Calculated properties

Q: What does r2SCAN+rVV10 give for orthorhombic AsPO4 (Pnma, #62) (T/K = 300)?
A: The median speed (heat carriers along the best direction) is 3.1 km/s and the median lifetime (heat carriers along the best direction) is 4.0 ps.

Q: What does r2SCAN+rVV10 give for trigonal Sr2Bi2Se5 (P-3m1, #164) (T/K = 300)?
A: The median speed (heat carriers along the best direction) is 1.1 km/s and the median lifetime (heat carriers along the best direction) is 9.0 ps.

Task: estimate the r2SCAN+U result for trigonal CaMnTeO6 (P312, #149) (T/K = 300).
Answer: median speed (heat carriers along the worst direction) 1.8 km/s and median lifetime (heat carriers along the worst direction) 14 ps

Task: estimate the r2SCAN result for trigonal AgPd2S3 (P-3m1, #164) (T/K = 300).
Answer: median speed (heat carriers along the worst direction) 1.0 km/s and median lifetime (heat carriers along the worst direction) 8.6 ps

Q: What does r2SCAN give for rhombohedral NaTmS2 (R-3m, #166) (T/K = 300)?
A: The median speed (heat carriers along the worst direction) is 1.9 km/s and the median lifetime (heat carriers along the worst direction) is 31 ps.

Q: What does r2SCAN give for monoclinic KVP2S7 (C2, #5) (T/K = 300)?
A: The median speed (heat carriers along the best direction) is 1.3 km/s and the median lifetime (heat carriers along the best direction) is 0.98 ps.

Q: What does r2SCAN+rVV10 give for monoclinic GeSiSe3 (C2/m, #12) (T/K = 600)?
A: The median speed (heat carriers along the worst direction) is 1.1 km/s and the median lifetime (heat carriers along the worst direction) is 13 ps.

Task: estimate the r2SCAN+rVV10 result for orthorhombic RbTbZnTe3 (Cmcm, #63) (T/K = 300).
Answer: median speed (heat carriers along the worst direction) 0.90 km/s and median lifetime (heat carriers along the worst direction) 16 ps